First-principles data

crystal & symmetry & system & functional & remark & result \\
\hline
HP2-SiS2 & P21/c & Si on S's site, site 4e at 0.41 0.14 0.58, in the growth that favours it most & r2SCAN with HSE06 band edges & - & E$_{form}$ (E$_F$ at midgap) 2.32 eV \\
Hg$_2$BeTe$_3$ & #36 & Co$_{Hg}$ & r2SCAN+rVV10 with HSE06 band edges & - & acceptor ionization energy (1-/0) 0.90 eV; (1-/0) defect level below the bottom of the conduction band 0.32 eV \\
LaCrSb$_3$ & #57 & (010) surface, top layer Sb, then a half layer of La$_2$Sb$_2$ and Sb & r2SCAN+rVV10 & - & workfunction 4.23 eV \\
RbNa2TmF6 & R3 & Ho on Na's site, site 3a at 0 0 0.22, in the growth that favours it most & r2SCAN with HSE06 band edges & further charges may be stable & E$_{form}$ (E$_F$ at midgap) -3.49 eV \\